Sc6Ti20WC26 (R-3m) by r²SCAN => calculated band gap 0.00 eV
Zr₂AlSi₃ (Amm2) by r²SCAN => shear modulus 95 GPa, Young's modulus 227 GPa
SrCu₂O₂ (I4₁/amd), (103) surface by r²SCAN => surface energy 0.91 J/m²
Cs12SiTe3F10 (Im-3m), (110) surface by r²SCAN => semilocal ionisation energy 2.34 eV, semilocal electron affinity -0.64 eV
Co2Ni4Pt3 (C2/m) by r²SCAN => density 13.98 g/cm³, energy above competing phases 25 meV/atom, cohesive energy 5.08 eV/atom, states at Fermi level 0.86 per eV per atom
Co₅Pt₄ (Cmcm) by r²SCAN => bulk modulus 225 GPa
Cs₃Hf₁₂N₁₆ (R-3m) by r²SCAN+rVV10 => net moment 0.00 μB per atom
Na₄Li₃Ba₈AgTe₈F₈ (P-42m) by r²SCAN+rVV10 => calculated band gap 2.94 eV